DFT results

atomic Br adsorbed on bare cubic TaN(100), distorted, 0.65 adsorbates per nm²
functional: r²SCAN+rVV10
remark: this method missed its lab check; the thin slab distorts; the surface is metastable, as it has a lower form
adsorption energy, negative when adsorption is favourable: -4.09 eV
adsorption energy referenced to half a gas-phase Br<sub>2</sub> molecule: -2.92 eV